First-principles data

| crystal | space group | theory | result |
|---|---|---|---|
| beta-GaO(OH) | Pmn21 | r2SCAN | H 1s orbital occupancy per atom 0.3; centre of gravity of the occupied H 1s states with respect to the top of the valence band -5.67 eV |
| C$_{11}$H$_9$NO$_2$ | P$\bar{1}$ | r2SCAN+rVV10 | mean atoms-in-molecules (AIM) basin volume for C 9.7 Å^3; mean atoms-in-molecules (AIM) basin volume for H 6.1 Å^3; mean atoms-in-molecules (AIM) basin volume for O 16.5 Å^3; mean atoms-in-molecules (AIM) basin volume for N 15.7 Å^3 |
| SnTeS$_4$ | C2/m | r2SCAN+rVV10 shifted to the HSE06 gap | static index of refraction (electronic only) 3.35; high-frequency dielectric constant 11.2; index of refraction at 589 nm 4.32; Δn (long-wavelength limit) 0.434; birefringence at 589 nm 1.436; photon energy at which the direct absorption coefficient reaches 1 μm⁻¹ 1.65 eV |
| Zr$_2$Pt$_4$AlSi$_3$ | P$\bar{4}$m2 | r2SCAN | mean atoms-in-molecules (AIM) charge on Zr 1.76 e; mean atoms-in-molecules (AIM) charge on Pt -1.96 e; mean atoms-in-molecules (AIM) charge on Al 2.17 e; mean atoms-in-molecules (AIM) charge on Si 0.72 e |
| Sr2Sn3Ge | Pmm2 | r2SCAN | calculated band-gap energy 0.0 eV |
| La3Ni2Ag2Si4 | Immm | r2SCAN | E$_f$ -0.7 eV per atom |
| Co$_3$NiRh$_4$ | I4/mmm | r2SCAN | interband contribution to ε$_2$ at 0.5 eV 70; interband contribution to ε$_2$ at 0.75 eV 51; interband contribution to ε$_2$ at 1 eV 43; interband contribution to ε$_2$ at 1.25 eV 38; interband contribution to ε$_2$ at 1.5 eV 35; interband contribution to ε$_2$ at 2 eV 28 |
| Ba$_2$Sn$_3$Ge | Pmm2 | r2SCAN | absorption cross section per particle volume (C$_{abs}$/V) for a small sphere immersed in water, 400 to 700 nm 15 μm²/μm³; absorption cross section per particle volume (C$_{abs}$/V) for a small sphere immersed in water, 700 to 1350 nm 10 μm²/μm³ |
| K$_4$Zr$_5$O$_{12}$ | P$\bar{3}$m1 | r2SCAN | K 3p orbital occupancy per atom 6.0; centre of gravity of the occupied K 3p states with respect to the top of the valence band -11.90 eV; Zr 4d orbital occupancy per atom 1.8; centre of gravity of the occupied Zr 4d states with respect to the top of the valence band -2.95 eV; O 2p orbital occupancy per atom 5.0; centre of gravity of the occupied O 2p states with respect to the top of the valence band -2.03 eV |
| Rb$_2$ReBr$_5$F | I4mm | r2SCAN+rVV10 | net magnetization 0.0 Bohr magnetons per atom |
| MnIrS$_3$ | R$\bar{3}$ | r2SCAN | elastic constant C$_{11}$ 187 GPa; elastic constant C$_{12}$ 84.7 GPa; elastic constant C$_{13}$ 76.1 GPa; elastic constant C$_{33}$ 120 GPa; elastic constant C$_{44}$ 44.5 GPa; elastic constant C$_{14}$ 3.3 GPa |
| Sr$_5$Ga$_4$ | C2/m | r2SCAN | intraband plasma frequency 2.02 eV; rms band velocity at the Fermi level 2.99 ×10⁵ m/s; interconnect figure of merit ρλ 38.9 ×10⁻¹⁶ Ω m²; plasma frequency along the direction where it is lowest 1.56 eV; largest principal plasma frequency 2.63 eV; product of bulk resistivity and mean free path (ρ$_{0λ}$) along the optimal axis 23.0 ×10⁻¹⁶ Ω m² |